First-principles data

r²SCAN + T-matrix gives Re on C's site in 4H-SiC [P63mc] (4H polytype, quasi-cubic (k) C site, charge +1, 2 unpaired electrons, Re relaxed off the site) (remark: not checked against measurements; the defect's scattering is probably a little low; a charged defect's resonance can depend on the cell's size; leaves out scattering by the defect's spin or reorientation) a ν_res, lowest resonant scattering frequency of phonons, sharp or broad, from phase shifts of 3.2 THz.
r²SCAN + T-matrix predicts that interstitial iron in cubic BN (charge state +2) (remark: not checked against measurements; the defect's scattering is probably a little low; a charged defect's resonance can depend on the cell's size; rough, as a distortion around the defect is nearly unstable) has a ν_res, lowest resonant scattering frequency of phonons, sharp or broad, from phase shifts of 4.6 THz.
PBEsol (partly with r²SCAN force constants) + T-matrix gives K on In's site in ZnInGaO4 [R3m] (ordered model, charge -2) (remark: not checked against measurements; the defect's scattering is probably a little low; a charged defect's resonance can depend on the cell's size; the real, disordered material conducts heat much less well) a ν_res, lowest resonant scattering frequency of phonons, sharp or broad, from phase shifts of 2.1 THz.
PBEsol (partly with r²SCAN force constants) + T-matrix predicts that interstitial Cu in α-Al2O3 [R-3c] (charge +2, 1 unpaired electron) (remark: not checked against measurements; the defect's scattering is probably a little low; a charged defect's resonance can depend on the cell's size; leaves out scattering by the defect's spin or reorientation; sensitive to a small gap between the defect's levels) has a ν_res, lowest resonant scattering frequency of phonons, sharp or broad, from phase shifts of 4.4 THz.
r²SCAN + T-matrix predicts that interstitial Li in C [Fd-3m] (neutral, 1 unpaired electron) (remark: not checked against measurements; leaves out scattering by the defect's spin or reorientation) has a ν_res, lowest resonant scattering frequency of phonons, sharp or broad, from phase shifts of 17 THz.
r²SCAN + T-matrix predicts that iron incorporated on the aluminum sublattice in AlN (neutral defect with 5 unpaired electrons) (remark: not checked against measurements; leaves out scattering by the defect's spin or reorientation) has a ν_res, lowest resonant scattering frequency of phonons, sharp or broad, from phase shifts of 6.1 THz.
PBEsol (partly with r²SCAN force constants) + T-matrix predicts that boron incorporated on the zinc sublattice in ZnTe (charge state +1) (remark: not checked against measurements; the defect's scattering is probably a little low; a charged defect's resonance can depend on the cell's size) has a ν_res, lowest resonant scattering frequency of phonons, sharp or broad, from phase shifts of 2.5 THz.
r²SCAN + T-matrix gives interstitial silicon in GaAs (charge state +2) (remark: not checked against measurements; the defect's scattering is probably a little low; a charged defect's resonance can depend on the cell's size) a ν_res, lowest resonant scattering frequency of phonons, sharp or broad, from phase shifts of 3.7 THz.
PBEsol (partly with r²SCAN force constants) + T-matrix predicts that arsenic incorporated on the oxygen sublattice in rutile SnO2 (q = +3, off-site relaxation to a geometry resembling As_i + neighboring vacancy) (remark: not checked against measurements; the defect's scattering is probably a little low; a charged defect's resonance can depend on the cell's size) has a ν_res, lowest resonant scattering frequency of phonons, sharp or broad, from phase shifts of 1.5 THz.
PBEsol (partly with r²SCAN force constants) + T-matrix predicts that Pt on Mg's site in MgO [Fm-3m] (charge +2) (remark: not checked against measurements; the defect's scattering is probably a little low; a charged defect's resonance can depend on the cell's size) has a ν_res, lowest resonant scattering frequency of phonons, sharp or broad, from phase shifts of 4.3 THz.
r²SCAN + T-matrix gives zinc incorporated on the silicon sublattice in beta-Si3N4 (neutral defect with 2 unpaired electrons) (remark: not checked against measurements; leaves out scattering by the defect's spin or reorientation; this method makes the pure crystal's conductivity far too high; the force constants are rough; sensitive to a small gap between the defect's levels) a ν_res, lowest resonant scattering frequency of phonons, sharp or broad, from phase shifts of 4.2 THz.
HSE06 (partly with r²SCAN force constants) + T-matrix gives tin incorporated on the silicon sublattice in zinc blende Ge0.5Si0.5 (ordered model, charge q = 0) (remark: not checked against measurements; the real, disordered material conducts heat much less well) a ν_res, lowest resonant scattering frequency of phonons, sharp or broad, from phase shifts of 2.3 THz.
r²SCAN + T-matrix gives Mo on Zn's site in wurtzite ZnO [P63mc] (charge +2, 2 unpaired electrons) (remark: not checked against measurements; the defect's scattering is probably a little low; a charged defect's resonance can depend on the cell's size; leaves out scattering by the defect's spin or reorientation; rough, as an atom is too loosely held to be harmonic; its structure depends on the supercell's size) a ν_res, lowest resonant scattering frequency of phonons, sharp or broad, from phase shifts of 1.3 THz.
HSE06 (partly with r²SCAN force constants) + T-matrix gives a substitutional lithium impurity in Ge (defect charge -1, spin magnetic moment 2 μB) (remark: not checked against measurements; leaves out scattering by the defect's spin or reorientation; rough, as its electronic state depends on the k-points; rough, as an atom is too loosely held to be harmonic) a ν_res, lowest resonant scattering frequency of phonons, sharp or broad, from phase shifts of 1.2 THz.
HSE06 (partly with r²SCAN force constants) + T-matrix gives antimony incorporated on the aluminum sublattice in zinc blende AlP (neutral charge state) (remark: not checked against measurements; from a small supercell, whose images affect the defect strongly; rough, as an atom is too loosely held to be harmonic; the force constants are rough) a ν_res, lowest resonant scattering frequency of phonons, sharp or broad, from phase shifts of 1.3 THz.
HSE06 (partly with r²SCAN force constants) + T-matrix predicts that H on As's site in zinc-blende InAs [F-43m] (charge +2, H relaxed off the site, like an interstitial beside a vacancy) (remark: not checked against measurements; the defect's scattering is probably a little low; a charged defect's resonance can depend on the cell's size) has a ν_res, lowest resonant scattering frequency of phonons, sharp or broad, from phase shifts of 1.1 THz.